First-principles data

When Ti(N(CH3)2)2(NH2) adsorbed on N/Ti-terminated TiN(100) is calculated with rev-vdW-DF2, the d(Ti_ads–N_surf), shortest is 1.93 Å, the shortest Ti_ads–Ti_surf distance is 2.77 Å, the d(N_ads–Ti_surf), shortest is 2.23 Å, the longest Ti–N bond in the adsorbed species is 2.07 Å and the d(C–N) in the adsorbate is 1.46 Å. We ran rev-vdW-DF2 on subsurface interstitial N under the Rh(100) surface (1.7 N atoms/nm², most stable site up to 2.15 Å deep) (remark: this method missed its lab check on pure metals) and found that its incorporation energy of N with μ_N = E(NH3) − 3/2 E(H2) (gas-phase molecules, negative when exothermic) is 1.83 eV and its energy relative to adsorbed N is 1.58 eV. We ran ωB97M-V/SMD//B3LYP-D4 on the third intermediate in the aqueous cleavage of the Si-O bond of SiF3-OAs(OH)2 (a cluster model of arsenic-doped oxide) by HF with H3O⁺ (3 further explicit waters, etchant at 1 mol/L, its parts already together, associative path; at this point: adduct) and found that its Wiberg bond index (WBI) for the Si-O bond to the departing group is 0.43, its IAO-derived charge of the silicon center is 2.00 e and its IAO-derived partial atomic charge on the O being displaced is -0.76 e. When the reaction MoOCl3* → MoOCl2* + Cl* on Mo(110) is calculated with optB88-vdW//rev-vdW-DF2 (remark: the same calculation in rev-vdW-DF2 missed its lab check; it probably has a faster way to split), the activation energy (E_a) relative to the adsorbed reactant state is 0.18 eV and the energy of the activated complex relative to the reactant in the gas phase is -5.10 eV. We ran HSE06 hybrid DFT on near-interfacial O_i defect in an a-HfO2/a-In3GaZn2O8 stack (0.4 Å into the amorphous In3GaZn2O8 from interface 1, bonded to 1 Hf + 1 O + 2 Zn at charge 0, bonded to 2 In + 2 Zn at charge -2) (remark: one site in one model; a metastable level; the glass itself may hold the carrier; not converged with the cell's size; this method missed its lab check; includes rebonding) and found that its ΔQ = (Σ m_i ΔR_i²)^½ between charge states 0 and -1 is 15.1 amu^½ Å. When the Sc + Cs system (two neutral atoms in free space) (lowest unrestricted SCF solution located) is calculated with scalar-relativistic MP2 (remark: unlike r2SCAN's), the excess of α over β electrons at an interatomic distance of 1 Å is 2 and the excess of α over β electrons at an interatomic distance of 1.4 Å is 2. When the aqueous cleavage of the Si-O bond of Si(OH)3-OZr(OH)3 (a cluster model of a silicate of Zr) by water (3 further explicit waters, in pure water, an alternative to the lowest path found, associative path) is calculated with r²SCAN-D4/SMD//B3LYP-D4 (remark: this method missed its lab check; the metal has fewer neighbors than in many solids, so may react far more easily than its film; the metal may hold too few waters; forms with a further bridge, which can be much lower, were left out), the Gibbs free energy barrier at 25 °C (largest rise from the reactants or any preceding minimum) is 79.2 kJ mol⁻¹. We ran rev-vdW-DF2//r²SCAN+rVV10 on the reaction GeH2* → Ge* + H2(g) (elimination from an adsorbed fragment; the group's H leaves with one of its own H atoms) bridging neighbouring atoms of two dimers in one row (Ge and Ge) on otherwise clean Ge(001)-2×1 (2.56 nm² cell) (remark: not checked against measurements; a higher saddle may lie on the way; other bonds change too; the surface rearranged as it relaxed) and found that its energy barrier is 1.19 eV and its E_a,rev (from adsorbed products) is 0.32 eV. We ran HSE06 ΔSCF on r²SCAN geometries on F on O's site next to Mg on Zn's site in InGaZnO4 (P2/m) (Ga and Zn ordered in rows, charge +1, on the O site with 1 Zn at 1.98 Å and 3 In at 2.15 to 2.17 Å, atom: F with 1 Mg at 2.03 Å and 3 In at 2.34 to 2.36 Å, part of the defect) (remark: such values missed their lab check, which had only other elements) and found that its F 1s core-level binding energy shift relative to substitutional F on the O site in charge state +1 is 0.21 eV. We ran RPBE//r²SCAN+rVV10 on the reaction H* + H* → H2(g) (recombinative desorption) at two neighbouring top atoms (B-H and Ga-H) on hydrogen-covered GaN(0001) (fractional H surface coverage 0.75, slab supercell with 1.05 nm² surface area per side) (remark: r2SCAN+rVV10 missed its lab check on barriers) and found that its energy barrier is 1.87 eV and its E_a,rev (from adsorbed products) is 0.58 eV. We ran RPBE ΔSCF on r²SCAN+rVV10 geometries on an F atom (bonded to 2 Cu of the surface; one of 3 alike) of reacted SF6 (split into F3S (with no bond to the surface) and 3 × F (on Cu)) on pristine Cu(111) (coverage 1.14 × 10¹⁴ cm⁻²) (remark: its lab check passed, but had no case like this; other products may be lower) and found that its F 1s binding energy (referenced to the Fermi level, calibrated to one measured line) is 683.17 eV. We ran HSE06 on r²SCAN geometries on an O atom (bonded to 1 Ga and 2 Zn; 2.99 Å from the defect) at an O vacancy (charge +2; the missing O was bonded to 1 In and 2 Zn; nearest metals In at 2.3 Å, Zn at 2.6 Å, Zn at 2.9 Å, Zn at 2.9 Å and Zn at 3.1 Å) in amorphous In-Ga-Zn oxide (In:Ga:Zn = 1:3:6) (remark: such values missed their lab check; a learned potential made the glass) and found that its oxygen-17 quadrupolar coupling C_Q is 5.73 MHz. When an O atom (bonded to 4 Hf at 2.18 to 2.25 Å; 4.1 Å into the amorphous HfO2 from the electrode's outer plane) in a stack of amorphous HfO2 film between (110)-oriented tungsten electrodes is calculated with LAK ΔSCF on r²SCAN geometries (remark: atoms' shifts narrowly missed their lab check; one small model of the interface; the stack has a lower, rebuilt form; the shift's zero is unsure by a few tenths of an eV), the O 1s XPS chemical shift referenced to the average binding energy of amorphous HfO2 sites 3 to 5.5 Å from the metal is 0.14 eV. We ran LAK on r²SCAN geometries on an In atom (neighbours O at 2.11, 2.12, 2.16, 2.16 and 2.21 Å; nearest metal Ga at 3.02 Å; 2.36 Å from the defect) at an O vacancy holding two H (charge +1; as H2; the missing O was bonded to 1 In, 2 Ga and 1 Zn; nearest metals Ga at 2.1 Å, Ga at 2.3 Å, In at 2.4 Å, Zn at 2.8 Å and Ga at 3.4 Å) in amorphous In-Ga-Zn-O (In:Ga:Zn = 2:3:1) (remark: a learned potential made the glass; this form is never the stable one in HSE06) and found that its l = 0 component of the spin population in the atom's PAW augmentation sphere is 0.014 electrons, its n_p↑ − n_p↓ within the atomic PAW sphere is 0.014 electrons and its local d spin magnetization in the PAW sphere is 0.007 electrons. When the reaction RuCpEt(CO)2 → Ru(C5H5)Et(CO)* + CO (RuCpEt(CO)2 = dicarbonyl(cyclopentadienyl)(ethyl)ruthenium) on AlN(0001), with NH2 on three in four of the top Al atoms and NH3 on the rest (1.00 nm² cell) is calculated with optB88-vdW//r²SCAN+rVV10 (remark: not checked against measurements; the polar slab has an unscreened field), the reaction energy from the separated reactants to the adsorbed products is 0.86 eV, the reaction energy between isolated reactants and isolated products is 1.11 eV and the ΔE_des (gaseous product) is 0.25 eV. When Dy-doped wurtzite AlN with Dy on 4.17% of cation sites (fully relaxed, single Al46Dy2N48 SQS) is calculated with r²SCAN+rVV10 (remark: this method missed its lab check), the piezoelectric coupling coefficient k_t^2 is 7.4 %. When an In atom (bonded to 5 O; 3.51 Å from the defect) at interstitial H (charge -1; as H on metal; nearest metals Zn at 1.7 Å, Zn at 1.8 Å, In at 2.2 Å, Zn at 3.3 Å and Zn at 3.3 Å) in a-In-Zn-O (cation ratio In:Zn = 1:1) is calculated with LAK on r²SCAN geometries (remark: such values missed their lab check, which had only other elements; a learned potential made the glass; usually not the lowest form at this charge; includes a lasting rearrangement of the glass), the ¹¹⁵In quadrupole coupling C_Q (eQV_zz/h) is 137 MHz. We ran transition-state theory on CCSD(T)//PBE0-D3(BJ) on the gas-phase reaction Hf(NEtMe)(OMe)3 → HfH(OMe)3 + MeN=CHMe (remark: not checked against measurements; the saddle lies below the separated products) and found that its log10 of the high-pressure-limit rate constant in s⁻¹ at 200 °C is -6.5, its log10 of the high-pressure-limit rate constant in s⁻¹ at 300 °C is -3.2 and its log10 of the high-pressure-limit rate constant in s⁻¹ at 400 °C is -0.8. We ran r2SCAN meta-GGA on an ordered alloy formed by replacing 1 out of every 4 As atoms with Sb in GaAs (gallium arsenide) (F-43m, no. 216) (Ga4As3Sb (P-43m), uncharged cell, pure shear stress on (111) along [11-2], other stresses zero) and found that its elastic strain energy per atom at a shear strain of 1.4% is 0.6 meV/atom, its elastic strain energy per atom at a shear strain of 3.5% is 3.2 meV/atom, its elastic strain energy per atom at a shear strain of 7% is 12.4 meV/atom, its elastic strain energy per atom at a shear strain of 10.5% is 27.0 meV/atom, its elastic strain energy per atom at a shear strain of 14% is 46.0 meV/atom and its elastic strain energy per atom at a shear strain of 17.5% is 68.7 meV/atom. We ran transition-state theory on rev-vdW-DF2//r²SCAN+rVV10 on H2O adsorbed on a full inhibitor layer of acetic acid (bound by AcOH + OH* → C2H3O2* + H2O; 4.5 per nm²) on hydroxylated monoclinic ZrO2(-111), with 4.5 bridging OH per nm² (1.33 nm² cell, gas at 10 Pa) (remark: r2SCAN+rVV10 missed its lab check on layers' densities and losses) and found that its log10(θ) at adsorption-desorption equilibrium for the intact molecule, 250 °C, reactions ignored is -2.3. When a vacuum-separated Hf0.5Zr0.5O2 (101) slab containing 5 cation planes and constructed from the tetragonal structure (space group P42/nmc) (cations ordered in alternating Hf and Zr planes, 2 H2O added to each face of the 45 Å² surface cell, Miller indices for a 3.6 × 3.6 × 5.2 Å cell) is calculated with r²SCAN+rVV10 (remark: not checked against measurements; it may have no barrier to the lower form; sensitive to the arrangement of H; only metastable), the average bond distance d_avg on the higher-vacuum-level face for OH coordinated by 1 cation is 2.02 Å, the ⟨q_Bader⟩ for OH coordinated by 1 cation on the higher-E_vac surface is -0.66 e, the average cation–OH bond length for OH coordinated to 2 cations on the higher-vacuum-level face is 2.15 Å, the average Bader charge q(OH) at sites with 2 nearest-neighbour cations on the face of higher vacuum level is -0.68 e, the average bond distance d_avg on the higher-vacuum-level face for H2O coordinated by 1 cation is 2.23 Å and the ⟨q_Bader⟩ for H2O coordinated by 1 cation on the higher-E_vac surface is 0.01 e. We ran r²SCAN ΔSCF on r²SCAN+rVV10 geometries on a surface O atom (bonded to 3 Ir, and to W of the adsorbate; 0.1 Å above the adsorbate-free surface's top heavy atom) beside reacted W(CO)6 (split into C4O4W (on Ir and O) and 2 × CO (on Ir)) on Ir(111) slab with a p(2×2) array of O adatoms in threefold fcc positions (¼ monolayer) (coverage 0.98 × 10¹⁴ cm⁻²) (remark: its lab check passed, but had no case like this; other products may be lower) and found that its O 1s binding energy (referenced to the Fermi level, calibrated to one measured line) is 530.19 eV. We ran r²SCAN ΔSCF on Mg on Ga's site next to O on N's site in wurtzite GaN (P63mc) (charge 0, atom: N with 3 Ga at 1.91 to 1.92 Å and 1 Mg at 2.01 Å, 2.0 Å from the defect) (remark: such values missed their lab check) and found that its ΔE_B(N 1s) relative to the perfect crystal is -0.64 eV, its initial-state N 1s binding-energy shift with respect to the pristine crystal is -0.77 eV and its core-hole screening component of the nitrogen 1s XPS chemical shift vs. the defect-free crystal is 0.13 eV. When the cleavage of the Ge–O bond by H2O2 (O–O bond retained) in water for the GeF3-OGe(OH)3 cluster model of GeO2 (with 3 extra explicit water molecules and 1 M etchant, via an associative route) is calculated with ωB97M-V/SMD//B3LYP-D4 (remark: this method missed its lab check; no saddle was found, so a constrained structure stands in for it), the TS1 electronic energy relative to the free reactants (Ge-O bond forms) is -45.8 kJ mol⁻¹. We ran optB86b-vdW on r²SCAN geometries on Li diffusion via vacancies in WSi2 (tungsten disilicide) (I4/mmm, no. 139) (substitutional on the Si site, paired with V_Si) (remark: the same calculation in r2SCAN missed its lab check; may not be converged with the cell's size) and found that its E_a for diffusion at constant c_v is 0.79 eV. When single Ca adatom on a free-standing pristine 1H-TaS2 monolayer is calculated with RPBE on rev-vdW-DF2 geometries (remark: the same calculation in r2SCAN+rVV10 missed its lab check), the binding energy at the most stable site, relative to the free atom (positive = bound) is 4.18 eV and the energy at the top of the pass-through barrier, relative to the atom far from the sheet is 1.05 eV. When Zn at the (10-13)[1-210] symmetric tilt grain boundary in hcp Ru (1.5 solute atoms per nm²) is calculated with r2SCAN meta-GGA (remark: this method missed its lab check), the strongest-binding-site segregation energy, relative to the most stable site in bulk Ru (negative if bound) is -0.65 eV. When an ordered monolayer of the phosphonic acid C12H11O3P (R-PO(OH)2 → RPO3H* + H*, R = biphenyl-4-yl, H* on a surface anion) on clean monoclinic HfO2(001) is calculated with optB88-vdW on rev-vdW-DF2 geometries (remark: this kind of calculation missed its lab check; at one density or more, includes a rearrangement of the surface; at one density or more, protons moved, so the layer isn't quite the equation's product), the optimal packing density in terms of energy per molecule, comparing 2.53 and 3.79 is 2.53 molecules/nm². When a Si atom (bonded to 1 N at 1.61 Å and 3 O at 1.62 to 1.83 Å; 1.7 Å from the defect's centre; 1.5 Å into the amorphous SiO2 from the interface) at an O vacancy (charge 0; 1.4 Å into the amorphous SiO2 from the interface) in a stack of SiO2/Si3N4 stack is calculated with PBEsol ΔSCF on HSE06 geometries (remark: atoms' shifts narrowly missed their lab check; one small model of the interface; atoms move off their sites; the frozen core made Si's shifts 12% too large in test molecules; includes this model's interface dipole), the ΔE_B(Si 2p) referenced to the average line position inside the a-Si3N4 layer without the defect is 0.72 eV, the initial-state Si 2p CLS vs. the mean line of the defect-free a-Si3N4 interior is 0.22 eV and the Si 2p binding energy shift arising from final-state effects, relative to the average line inside the amorphous Si3N4 in the absence of the defect is 0.50 eV. We ran ωB97M-V//ωB97X-D3(BJ) on the gas-phase silylation MoOCl3 + SiHCl3 → MoO(SiCl3)Cl2 + HCl (remark: not checked against measurements) and found that its reaction enthalpy ΔH_r (298 K) is 55.0 kJ mol⁻¹, its ΔG of reaction at 100 °C and 1 bar is 66.2 kJ mol⁻¹, its ΔG of reaction at 200 °C and 1 bar is 70.1 kJ mol⁻¹, its ΔG of reaction at 300 °C and 1 bar is 73.9 kJ mol⁻¹ and its ΔG of reaction at 400 °C and 1 bar is 77.7 kJ mol⁻¹. When an O atom (bonded to 1 In, 1 Ga and 1 Zn; 1.87 Å from the defect) at an O vacancy holding two H (charge +2; as one H on metal and a hydroxyl; the missing O was bonded to 2 Ga and 1 Zn; nearest metals Ga at 1.8 Å, Zn at 1.9 Å, Ga at 2.0 Å, Ga at 3.2 Å and Ga at 3.4 Å) in amorphous In-Ga-Zn oxide (In:Ga:Zn = 1:1:4) is calculated with r2SCAN meta-GGA (remark: not checked against measurements; a learned potential made the glass; without the cell's charged background, about 0.2 eV higher per unit of positive charge; with the core hole its sign may differ), the O 1s binding energy shift in the initial-state approximation, relative to the O mean in the pristine film is 0.58 eV and the change in the atom's initial-state O 1s binding energy on introducing the defect is 0.61 eV. We ran HSE06 hybrid DFT on an As_Ga center in beta-gallium(III) oxide (C2/m, no. 12) (Wyckoff position 4i, 6-fold coordinated by O, average bond length 2.00 Å) (remark: a further charge may be stable) and found that its upper limit of the stable charge-state range is 2 e and its minimum stable charge state is 0.00 e.